Calculated properties

Calculations on a (1 0 0)-oriented AsCuIn2Se2 surface (I-4m2) (8.4 Å film) with GGA-PBEsol yield an electron affinity of 4.45 eV.